Calculated properties

formula; space group; case; theory; result
LaPtZn; No. 62; -; r²SCAN; "EFG Vzz (Pt) 31.3 ×10²¹ V/m²; quadrupole asymmetry parameter for platinum 0.53"
Zr4FeAu; No. 124; -; r²SCAN; "EFG Vzz (Au) 2.51 ×10²¹ V/m²; quadrupole asymmetry parameter for gold 0.00; absolute value of eQV_zz/h at the gold nucleus 33.2 MHz; max. NQR freq. (Au) 16.6 MHz"
RhAu2Ga8; No. 12; -; r²SCAN; "EFG Vzz (Au) 7.34 ×10²¹ V/m²; quadrupole asymmetry parameter for gold 0.07; absolute value of eQV_zz/h at the gold nucleus 97.1 MHz; max. NQR freq. (Au) 48.6 MHz"
Rb2HgZn2Br6; No. 2; -; r2SCAN+rVV10; "EFG Vzz (Hg) -7.11 ×10²¹ V/m²; quadrupole asymmetry parameter for mercury 0.62"
Y3RhPtIn3Ge; No. 174; -; r²SCAN; "EFG Vzz (Pt) 32.9 ×10²¹ V/m²; quadrupole asymmetry parameter for platinum 0.00"
Rb2NaAuF6; I4/m; -; r²SCAN; "EFG Vzz (Au) -37.3 ×10²¹ V/m²; quadrupole asymmetry parameter for gold 0.00; absolute value of eQV_zz/h at the gold nucleus 494 MHz; max. NQR freq. (Au) 247 MHz"
IrAgB; No. 43; -; r²SCAN; "EFG Vzz (Ir) 9.50 ×10²¹ V/m²; quadrupole asymmetry parameter for iridium 0.14; absolute value of eQV_zz/h at the iridium nucleus 188 MHz; max. NQR freq. (Ir) 94.1 MHz"
Ca2Au3In6; No. 189; -; r²SCAN; "EFG Vzz (Au) 10.7 ×10²¹ V/m²; quadrupole asymmetry parameter for gold 0.96; absolute value of eQV_zz/h at the gold nucleus 142 MHz; max. NQR freq. (Au) 81.0 MHz"
TmPt2B; P6222; -; r²SCAN; "EFG Vzz (Pt) 17.3 ×10²¹ V/m²; quadrupole asymmetry parameter for platinum 0.34; quadrupole asymmetry parameter for boron 0.20"
MgIrAl2; No. 63; -; r²SCAN; "EFG Vzz (Ir) -3.49 ×10²¹ V/m²; quadrupole asymmetry parameter for iridium 0.83"
AuSc3N2; P63/mmc; -; r²SCAN; "EFG Vzz (Au) -26.1 ×10²¹ V/m²; quadrupole asymmetry parameter for gold 0.00; absolute value of eQV_zz/h at the gold nucleus 346 MHz; max. NQR freq. (Au) 173 MHz"
La3PtZn3; No. 44; -; r²SCAN; "EFG Vzz (Pt) 41.2 ×10²¹ V/m²; quadrupole asymmetry parameter for platinum 0.02"
LaMgIr; No. 62; -; r²SCAN; "EFG Vzz (Ir) -22.0 ×10²¹ V/m²; quadrupole asymmetry parameter for iridium 0.28; absolute value of eQV_zz/h at the iridium nucleus 434 MHz; max. NQR freq. (Ir) 220 MHz"
IrGaGe2; No. 63; -; r²SCAN; "EFG Vzz (Ir) 4.51 ×10²¹ V/m²; quadrupole asymmetry parameter for iridium 0.23; absolute value of eQV_zz/h at the iridium nucleus 89.0 MHz; max. NQR freq. (Ir) 44.9 MHz"
Cu14AuAl; No. 38; -; r²SCAN; "EFG Vzz (Au) -6.93 ×10²¹ V/m²; quadrupole asymmetry parameter for gold 0.53; absolute value of eQV_zz/h at the gold nucleus 91.7 MHz; max. NQR freq. (Au) 47.9 MHz"
LaIrGe; No. 109; -; r²SCAN; "EFG Vzz (Ir) 30.1 ×10²¹ V/m²; quadrupole asymmetry parameter for iridium 0.85"
Ir2Al5; No. 66; -; r²SCAN; "EFG Vzz (Ir) -9.58 ×10²¹ V/m²; quadrupole asymmetry parameter for iridium 0.77; absolute value of eQV_zz/h at the iridium nucleus 189 MHz; max. NQR freq. (Ir) 103 MHz"
Cu2HgF8; No. 124; -; r²SCAN; "EFG Vzz (Hg) -0.093 ×10²¹ V/m²; quadrupole asymmetry parameter for mercury 0.00"
Ca6AuBi5; Cmmm; -; r2SCAN+rVV10; "EFG Vzz (Au) 3.92 ×10²¹ V/m²; quadrupole asymmetry parameter for gold 0.84; absolute value of eQV_zz/h at the gold nucleus 51.8 MHz; max. NQR freq. (Au) 28.8 MHz"
BaSrAuGeSi2; Fmmm; -; r²SCAN; "EFG Vzz (Au) 39.1 ×10²¹ V/m²; quadrupole asymmetry parameter for gold 0.24; absolute value of eQV_zz/h at the gold nucleus 518 MHz; max. NQR freq. (Au) 261 MHz"
Ca2MnIr3; No. 166; 193Ir Mössbauer resonance; r²SCAN; EFG Vzz (Ir) -23.9 ×10²¹ V/m²
Hf2RhAu; P4/mmm; -; r²SCAN; "EFG Vzz (Au) -2.60 ×10²¹ V/m²; quadrupole asymmetry parameter for gold 0.00; absolute value of eQV_zz/h at the gold nucleus 34.4 MHz; max. NQR freq. (Au) 17.2 MHz"
Sr2IrSn8; P4/mmm; -; r²SCAN; "EFG Vzz (Ir) 2.80 ×10²¹ V/m²; quadrupole asymmetry parameter for iridium 0.00"
Ni3Pd4Cu; C2/m; -; r²SCAN; "EFG Vzz (Cu) -0.72 ×10²¹ V/m²; quadrupole asymmetry parameter for copper 0.23; absolute value of eQV_zz/h at the copper nucleus 3.83 MHz; max. NQR freq. (Cu) 1.93 MHz"
La3IrPd; No. 2; -; r²SCAN; "EFG Vzz (Ir) -39.2 ×10²¹ V/m²; quadrupole asymmetry parameter for iridium 0.55; absolute value of eQV_zz/h at the iridium nucleus 772 MHz; max. NQR freq. (Ir) 405 MHz"
Rb2HgI2F2; I4/mmm; -; r2SCAN+rVV10; "EFG Vzz (Hg) -22.4 ×10²¹ V/m²; quadrupole asymmetry parameter for mercury 0.00"
La2Rh3IrSi4; No. 115; -; r²SCAN; "EFG Vzz (Ir) 7.13 ×10²¹ V/m²; quadrupole asymmetry parameter for iridium 0.00"
SrMgAu2Zn; I-4m2; -; r²SCAN; "EFG Vzz (Au) -16.5 ×10²¹ V/m²; quadrupole asymmetry parameter for gold 0.63; absolute value of eQV_zz/h at the gold nucleus 218 MHz; max. NQR freq. (Au) 116 MHz"
CsOsO4; No. 88; -; r²SCAN; "EFG Vzz (Os) -12.8 ×10²¹ V/m²; quadrupole asymmetry parameter for osmium 0.00"
CaHfTiPt2; No. 119; -; r²SCAN; "EFG Vzz (Pt) -20.7 ×10²¹ V/m²; quadrupole asymmetry parameter for platinum 0.37"
Ca2Cu4AuGe3; No. 115; -; r²SCAN; "EFG Vzz (Au) 15.2 ×10²¹ V/m²; quadrupole asymmetry parameter for gold 0.00"
Sr2RhIr3As4; No. 115; -; r²SCAN; EFG Vzz (Rh) -1.64 ×10²¹ V/m²